Formula	Case	Functional	Remark	Result
dehydrated a-SiO₂ (strained, exposed Si sites, 1.4 free OH nm⁻²)	C atom (in C6H10; bonded to 2 C, and to O of the surface) of reacted 3-hexyne (inserted into a surface Si-O bond), adsorbed at an areal density of 0.69/nm²	r2SCAN+rVV10	one small patch, and a learned potential made the glass; the surface is metastable, as it has a lower form; other products may be lower	shortest bond length C-C 1.34 Å; longest bond length C-C 1.50 Å; bond length C-O (to the surface) 1.39 Å; height above the adsorbate-free surface's top heavy atom -0.3 Å
monoclinic hafnium(IV) oxide	Ru_Hf defect, M_tot = 0 μ_B at q = -2, M_tot = 1 μ_B at q = -3	DFT-HSE06	a lower electronic state was found; one charge is never the lowest (negative U); from an extrapolated curve; such values missed their lab check	relaxation energy (charge -3, from the geometry of charge -2) 2.16 eV
a-InGaZnO₄ (low density, 5.24 g/cc)	O atom (bonded to 2 In, 1 Ga and 1 Zn; 2.90 Å from the defect) at an O vacancy (charge 0; the missing O was bonded to 1 In, 1 Ga and 2 Zn; nearest metals Ga at 1.5 Å, In at 1.9 Å, Zn at 2.4 Å, Zn at 2.5 Å and Zn at 3.6 Å)	DFT-r2SCAN	such values missed their lab check; a learned potential made the glass	quadrupole coupling C_Q of ¹⁷O -2.15 MHz; field-gradient asymmetry η 0.56
uncovered (0001) face of ruthenium	F atom (bonded to C; F-C 1.35 Å; one of 3 alike) of intact adsorbed hexafluoroacetylacetone (enol), adsorbed at an areal density of 0.99/nm²	r2SCAN ΔSCF on r2SCAN+rVV10 geometries	not checked against measurements	core-level F 1s binding-energy shift (relative to F bonded to C in gaseous Hhfac, 1.35 Å from its heavy neighbour, after adding the adsorbate-free surface's work function) -2.21 eV; initial-state part of the F 1s shift (relative to F bonded to C in gaseous Hhfac, 1.35 Å from its heavy neighbour, after adding the adsorbate-free surface's work function) -0.25 eV; final-state (screening) part of the F 1s shift (relative to F bonded to C in gaseous Hhfac, 1.35 Å from its heavy neighbour, after adding the adsorbate-free surface's work function) -1.96 eV
an isolated pair of neutral Mn atoms	lowest electronic state found, head-on collision, by centre-of-mass energy	scalar-relativistic MP2	not checked against measurements; far from CCSD(T), as second order isn't enough	distance of closest approach (at 10 eV) 1.160 Å; distance of closest approach (at 30 eV) 1.060 Å
wurtzite Al0.83Sc0.17N with La on 12.5% of the cation sites	stress-free, one quasi-random Al34Sc8La6N48 cell, single domain	DFT-PBEsol	the same calculation in r2SCAN+rVV10 missed its lab check	piezoelectric constant d33 17.8 pm/V; piezoelectric constant d31 -7.3 pm/V; piezoelectric constant d15 -6.9 pm/V; piezoelectric constant d33,f of a clamped film (along c) 10.12 pm/V
acetylacetone (enol) adsorbed on amorphous Si3N4 with 4.3 NH2 and 4.3 NH per nm²	molecularly adsorbed at 0.86 per nm²	r2SCAN+rVV10	one small patch, and a learned potential made the glass; the surface is metastable, as it has a lower form	deformation energy of the surface 0.05 eV; deformation energy of the adsorbate 0.01 eV; interaction energy of the deformed adsorbate and surface -0.76 eV; nonlocal dispersion term of the adsorption energy -0.37 eV
the midpoint of the slip by 1/6[11-2] on (111) in a random fcc Cu0.833Ni0.167 alloy	without segregation	RPBE on r2SCAN geometries	not checked against measurements	generalized stacking fault energy 174 mJ/m²
MoO(HCl)(NH)Cl₃ on Mo/N-terminated β-Mo₂N(001)	-	rev-vdW-DF2	some starts fell apart, so it may be short-lived	Mo-N bond length within the adsorbate 2.02 Å; N-H bond length within the adsorbate 1.04 Å; Mo-O bond length within the adsorbate 1.92 Å
gaseous MoCp2Br⁺	singlet, cation of: bromobis(cyclopentadienyl)molybdenum	ωB97M-V//ωB97X-D3(BJ)	a ground state's spin is unsure	electronic energy of the triplet relative to the singlet 0.04 eV
reaction Ti(C6H6)* → Ti(cyclo[CCHCHCHCHCH])* + H* on N/Ti-terminated TiN(100)	-	rev-vdW-DF2	-	C-H distance in the transition state (breaking bond) 1.68 Å; magnitude of the transition state's imaginary frequency (rigid slab) 1205 cm-1; net Bader charge on the adsorbate in the transition state 0.33 e; zero-point correction to the forward barrier -0.15 eV
Pt(111) without adsorbates	one impact of a neutral 14.3 eV Xe atom, angle to normal: 45°, impact parameters: 1.84 Å and 1.91 Å (two top-layer Pt atoms), slab temperature: 0 K	r2SCAN molecular dynamics	one trajectory, not a mean	kinetic energy of the atoms that stay (at the run's end, after 323 fs) 2.74 eV; gain in potential energy (at the run's end, after 323 fs) 2.34 eV; energy carried off by the damping that stands for the surrounding solid (at the run's end, after 323 fs) 2.23 eV
otherwise clean germanium (001)-(2×1) surface	reaction BH2* → BH* + H* (decomposition of an adsorbed fragment; the group's H moves to a surface Ge atom that is two bonds from its site, and its B atom bonds to a surface Sn atom that is bonded to its site) at the two atoms of one dimer (Ge-BH2 and Sn-H), 2.56 nm² slab cell	r2SCAN+rVV10	not checked against measurements; the surface rearranged as it relaxed	reaction energy 0.88 eV; reaction energy (to the product, at the best site found) -0.02 eV